Calculated properties

In6TeSe2S3 in #156
functional: PET-OMat-S+D3(BJ) (machine-learned potential)
enthalpy of formation: -0.49 eV per atom